Calculated properties

Q: What does PBE0-D3(BJ) give for the gas-phase reaction AsMe2(OMe) → AsMe2 + OMe?
A: The reactant As-O distance to the leaving group is 1.807 angstrom, the total Wiberg-Mayer bond index to the leaving ligand is 0.79, the relaxed bond stiffness (inverse compliance) of the bond being cleaved is 327 N/m, the q_Bader(LG), reactant (LG = leaving group) is -0.61 e and the vertical electronic dissociation energy (unrelaxed fragments) is 302 kJ mol⁻¹.

Task: estimate the PBE0-D3(BJ) result for the gas-phase reaction As(OtBu)3 → As(OtBu)2 + OtBu.
Answer: reactant As-O distance to the leaving group 1.798 angstrom, total Wiberg-Mayer bond index to the leaving ligand 0.77, relaxed bond stiffness (inverse compliance) of the bond being cleaved 299 N/m, q_Bader(LG), reactant (LG = leaving group) -0.61 e and vertical electronic dissociation energy (unrelaxed fragments) 328 kJ mol⁻¹

Q: What does PBE0-D3(BJ) give for the gas-phase reaction AsH2(OEt) → AsH2 + OEt?
A: The reactant As-O distance to the leaving group is 1.783 angstrom, the total Wiberg-Mayer bond index to the leaving ligand is 0.84, the relaxed bond stiffness (inverse compliance) of the bond being cleaved is 357 N/m, the q_Bader(LG), reactant (LG = leaving group) is -0.59 e and the vertical electronic dissociation energy (unrelaxed fragments) is 291 kJ mol⁻¹.

Task: estimate the PBE0-D3(BJ) result for the gas-phase reaction AsCl2(OH) → AsCl2 + OH.
Answer: reactant As-O distance to the leaving group 1.752 angstrom, total Wiberg-Mayer bond index to the leaving ligand 0.89, relaxed bond stiffness (inverse compliance) of the bond being cleaved 390 N/m, q_Bader(LG), reactant (LG = leaving group) -0.57 e and vertical electronic dissociation energy (unrelaxed fragments) 357 kJ mol⁻¹